Calculations on SnPt$_{2}$S$_{2}$Se$_{4}$ (#12) with rVV10 yield an energy of formation of -0.42 eV/atom.
With PBEsol, we obtain for Hg$_{6}$Cd$_{2}$SeS$_{3}$Te$_{4}$ (#6) an energy of formation of -0.21 eV/atom.